Computed values

| crystal | space group | system | method | remark | result | measured |
|---|---|---|---|---|---|---|
| ordered Cd0.75Zn0.25S | No. 215 | biaxially strained by +1% in the (001) plane | DFT (PBEsol) | without LO-TO splitting | ω_max(Γ) 295 cm^-1 | - |
| SbVS4 | No. 156 | biaxially strained by -2% in the (0001) plane | vdW-DF-cx | - | density of states N(E) averaged over approximately EF ± 0.2 eV 0.445 states/eV per atom; spin polarization P close to the Fermi level 35.10 %; highest spin magnetic moment among all atomic sites 1.136 Bohr magnetons | - |
| CoNi3Ge2Si2 | No. 6 | +1.5% biaxial (001) strain at constant perpendicular cell length | AM05 | - | density of states N(E) averaged over approximately EF ± 0.2 eV 0.303 states/eV per atom; E_strain 7.162 meV per atom; average in-plane stress (tensile positive) 5.873 GPa | - |
| lanthanum iron aluminum oxide La2FeAlO6 | No. 148 | biaxially strained by -0.5% in the (0001) plane | DFT (PBEsol) | - | magnetic moment per atom 0.10 Bohr magnetons per atom | - |
| perovskite BaSnO3 | - | biaxially strained by +1.5% in the (111) plane | GW (G0W0@PBE) | - | calculated Eg 1.57 eV | BaSnO3 (cubic perovskite, Pm-3m): band gap = 2.99 eV (single crystal, 298 K, indirect, melt-grown, undoped, optical absorption) |
| lanthanum platinum silicide LaPt2Si | No. 166 | uniaxially strained by +2% along [11-20] | DFT (PBE) | - | atomic volume 20.9 A^3/atom | - |
| ordered Hf0.25Zr0.75S2 | - | nanosheet | PET-OMat-S+D3(BJ) (machine-learned potential) | - | ΔHf -1.58 eV/atom | - |
| zirconium tantalum carbide ZrTa3C4 | No. 166 | - | vdW-DF | - | atomic volume 11.9 A^3/atom | - |
| zinc-blende Si0.5Ge0.5 | No. 216 | - | PET-MAD-S 1.6 (machine-learned potential) | - | VRH shear modulus G 47.43 GPa; E_Hill 118.3 GPa; energy difference ΔE with respect to the P3m1 phase 1.31 meV per atom; ν_VRH 0.247; Vickers hardness (empirical model) 7.162 GPa; polycrystalline longitudinal sound velocity 6.013 km/s | - |
| CuSeO4 | Cmcm | - | HSE06 hybrid DFT | - | highest spin magnetic moment among all atomic sites 0.802 Bohr magnetons | CuSeO4 (Pnma): ordered moment = 0.9 μB (for Cu, 7.2 K) |
| ordered TiS0.5Se1.5 | No. 156 | - | PBE+D3(BJ) | - | ΔHf -1.20 eV/atom | - |
| LaH2F | No. 191 | - | DFT (PBEsol) | - | electron effective mass 1.64 m_0 | - |
| bismuth gallium oxide BiGaO3 | No. 194 | - | DFT (PBE) | without LO-TO splitting | ω_max(Γ) 650 cm^-1 | - |
| LaAlTa2O8 | C2 | - | DFT (PBE) | - | ΔHf -2.95 eV/atom | - |
| zirconium tin selenide ZrSnSe4 | No. 164 | - | PBE+D3(BJ) | doubtful: the gap is so narrow that the bands may be inverted | hole effective mass (harmonic mean over directions) 0.448 m_0 | - |
| lanthanum cobalt gold silicide La2Co3AuSi4 | No. 115 | - | DFT-LDA | - | atomic volume 16.0 A^3/atom | - |
| Ce2Al2GeSi | Imm2 | +1% uniaxial strain along [001] | MACE-MPA-0 (machine-learned potential) | - | atomic volume 21.9 A^3/atom | - |
| β-LiAl | - | at 8 gigapascals | r2SCAN meta-GGA | - | unit-cell edge length a 6.073 Å; crystal density 2.012 g cm⁻³; mean nearest-neighbour distance 2.630 Å; minimum first-shell distance around Al 2.630 Å; maximum first-shell bond length around aluminum 2.630 Å; volumetric strain -11.64 % | LiAl (δ, cubic, Fd-3m) at ambient pressure: density = 1.725 g/cm³; LiAl (δ, cubic, Fd-3m) at ambient pressure: a = 6.37 Å |
| hafnium molybdenum telluride HfMoTe4 | No. 187 | - | rev-vdW-DF2 | - | ΔHf -0.43 eV/atom | - |
| CdZrCSe | No. 156 | uniaxially strained by +2% along [0001] | r2SCAN meta-GGA | - | E_strain 1.560 meV per atom; uniaxial stress (+ tensile, − compressive) 1.037 GPa | - |
| intermetallic CoNiAl2 | No. 63 | biaxially strained by +2% in the (001) plane | MACE-MPA-0 (machine-learned potential) | - | atomic volume 12.1 A^3/atom | - |
| PbGe3Se4 | No. 8 | biaxially strained by +2% in the (010) plane | DFT (PBEsol) | - | E_strain 4.797 meV per atom; average in-plane stress (tensile positive) 1.581 GPa | - |
| HfZr2TiO8 | C222 | -3% uniaxial strain along [100] | revTPSS | - | calculated min. direct gap 3.184 eV | - |
| ordered Ge0.25Si0.75 | No. 160 | biaxially strained by -0.75% in the (0001) plane | DFT (PBEsol) | - | lowest zone-center optical phonon frequency (negative if imaginary) 89.88 cm^-1 | - |